At the HSE level, a vacancy of N next to interstitial H in beta-Si3N4 in P63/m shows a metastable transition level ε(2+/+) measured from the VBM of 2.27 eV, a metastable transition level ε(2+/+) measured down from the CBM of 3.50 eV, a metastable transition level ε(-/2-) measured from the VBM of 3.55 eV and a metastable transition level ε(-/2-) measured down from the CBM of 2.23 eV. According to r²SCAN, a defect pair of the O self-interstitial and a Hf dopant on an Y site (Oᵢ–Hf_Y) in cubic Y₂O₃ has a metastable transition level ε(+/0) measured from the VBM of 1.27 eV and a metastable transition level ε(0/-) measured from the VBM of 0.76 eV.